DFT results

HSE06 hybrid DFT gives nitrogen on the oxygen site with added hydrogen near the interface of a-HfO₂ on a-In₂O₃ (2.3 Å from interface 1 on the amorphous In₂O₃ side) (remark: one site in one model; includes a wider rearrangement of the stack; the passivant doesn't stay bonded at the defect; its depth differs with its charge; not checked against measurements) a binding energy (positive if bound) relative to interstitial H 4.9 Å into the amorphous In2O3 (Fermi level at the VBM of amorphous In2O3) of -0.12 eV, a binding energy (positive if bound) relative to interstitial H 4.9 Å into the amorphous In2O3 (Fermi level at mid-gap of amorphous In2O3) of -0.12 eV and a binding energy (positive if bound) relative to interstitial H 4.9 Å into the amorphous In2O3 (Fermi level at the CBM of amorphous In2O3) of 0.46 eV.